Mn2CoPb (space group F-43m) by DFT (PBEsol) -> magnetization M 1.8 μ_B/atom